Calculated properties

crystal  symmetry  case  functional  remark  result
alpha-Al<sub>2</sub>O<sub>3</sub>  R-3c  W in an interstitial position, charge +2, spin 1, about S6 symmetry, nucleus: W with 6 O at 2.08 Å and 2 Al at 2.31 Å, part of the defect and with the most spin  r²SCAN on HSE06 geometries  -  spin density integrated over the atom's Voronoi cell 1.433 electrons
In_2/1T-PtSe<sub>2</sub> (monolayer)  -  energetically best arrangement flat on the substrate  r²SCAN+rVV10  -  smallest In-In separation within the cluster 3.46 angstrom; shortest distance to a surface Se atom 2.92 angstrom; q<sub>B</sub>(cluster) 1.05 e; net spin magnetization of the cluster by Hirshfeld partitioning 0.2 Bohr magnetons; cluster/support interaction energy with the isolated cluster kept at its adsorbed geometry (positive for attraction) 2.41 eV
amorphous Ga-Zn oxide (Ga:Zn = 5:1)  -  O atom (bonded to 2 Ga and 1 Zn; 3.08 Å from the defect) at interstitial H (charge -1; as H on metal; nearest metals Ga at 1.5 Å, Ga at 2.4 Å, Ga at 2.6 Å, Ga at 3.0 Å and Ga at 3.1 Å)  LAK on r²SCAN geometries  such values missed their lab check; a learned potential made the glass; usually not the lowest form at this charge  ¹⁷O NMR quadrupolar coupling parameter C_Q 5.36 MHz
180° domain wall on (010) in polar orthorhombic (Pca21) ZrO<sub>2</sub>  -  Pbca-like wall (tetragonal pattern reversed, polar layers in register), -1% biaxial strain across the polar axis  HSE06 on r²SCAN+rVV10 geometries  not checked against measurements  domain wall energy -25.8 mJ/m²
AuAl<sub>2</sub>  Fm-3m  Ag incorporated on the Au sublattice, rich limits from the elemental reference phases or the onset of spontaneous vacancy formation, neglecting secondary compound phases  RPBE on r²SCAN geometries  not checked against measurements  dissolution energy of Ag from bulk Ag (Au-rich) 1.33 eV; dissolution energy of Ag from bulk Ag (Al-rich) 0.08 eV
a-In-Ga-O (cation ratio In:Ga = 1:2)  -  O atom (bonded to 1 In and 2 Ga; 3.76 Å from the defect) at an O vacancy holding one H (charge -1; as H on metal; the missing O was bonded to 2 In and 2 Ga; nearest metals In at 1.8 Å, Ga at 2.0 Å, In at 2.1 Å, Ga at 2.5 Å and Ga at 3.7 Å)  LAK on r²SCAN geometries  such values missed their lab check; a learned potential made the glass; metals trap two of the electrons, and in HSE06 such forms are almost never as stable as charge +1  ¹⁷O NMR quadrupolar coupling parameter C_Q 4.93 MHz
baddeleyite-type HfO<sub>2</sub>  -  In-Li pair (In<sub>Hf</sub>–Li<sub>i</sub>), charge +1, spin 1/2, about C1 symmetry, nucleus: O with 3 Hf at 2.04 to 2.12 Å, 2.78 Å from the atom with the most spin  DD-PBE0 on HSE06 geometries  -  Fermi contact hyperfine coupling a<sub>iso</sub> of ¹⁷O -3.76 MHz; A<sub>dip</sub>(¹⁷O) (A∥ = A<sub>iso</sub> + 2A_dip) -5.25 MHz; electric quadrupole interaction constant eQV_zz/h of O-17 0.67 MHz; spin density integrated over the atom's Voronoi cell 0.029 electrons
a-In–Ga–Zn–O with cation ratio In:Ga:Zn = 3:2:1  -  O atom (bonded to 2 In and 1 Ga; 2.43 Å from the defect) at an O vacancy holding two H (charge 0; as two H on metals; the missing O was bonded to 3 In and 1 Ga; nearest metals In at 2.1 Å, Ga at 2.2 Å, In at 2.4 Å, In at 2.4 Å and Ga at 3.7 Å)  HSE06 on r²SCAN geometries  such values missed their lab check; a learned potential made the glass  ¹⁷O NMR quadrupolar coupling parameter C_Q 5.15 MHz
reaction Zr(N(CH3)2)* → Zr* + N(CH3)2* on Al-terminated D023-ZrAl3(110)  -  -  optB88-vdW//rev-vdW-DF2  this method puts whole depositions too far uphill  reaction energy E<sub>rxn</sub>, non-interacting separate adsorbates -0.04 eV
unsupported 8-cation-layer Hf<sub>0.5</sub>Zr<sub>0.5</sub>O<sub>2</sub> (011) slab cleaved from the monoclinic P21/c phase  -  alternating Hf/Zr layers, coverage of 3 HF per 38 Å² surface cell on each side  r²SCAN+rVV10  not checked against measurements; sensitive to the arrangement of H  mean length of the bonds from μ_3-OH to cations on the lower-vacuum-level face 2.28 angstrom; ⟨q<sub>Bader</sub>⟩ for OH coordinated by 3 cations on the lower-E<sub>vac</sub> surface -0.69 e; average bond distance d<sub>avg</sub> on the lower-vacuum-level face for H<sub>2</sub>O coordinated by 1 cation 2.28 angstrom; mean Bader charge on H<sub>2</sub>O coordinated to 1 cation on the lower-vacuum-level side 0.06 e
gaseous As(CF3)2  -  name: bis(trifluoromethyl)arsenic  binary-encounter-Bethe (BEB) theory on G0W0 levels//ωB97X-D3(BJ)  this method missed its lab check  peak value of the total electron ionisation cross-section Q<sub>ion</sub> 13.1 Å²
loss of one Br atom from adsorbed MoBr<sub>4</sub> to the Mo(110) surface, leaving MoBr<sub>3</sub>* and Br*, at a CO precoverage of 10.7 per nm²  -  surface cell area 1.12 nm²  rev-vdW-DF2  -  d<sub>TS</sub>(Mo-Br), breaking bond 3.48 angstrom; imaginary frequency of the transition state (magnitude, rigid slab) 24 cm-1; net charge on the adsorbate at the saddle point (Bader partitioning) 0.65 e; ΔE<sub>ZPE</sub>‡ for the forward reaction 0.00 eV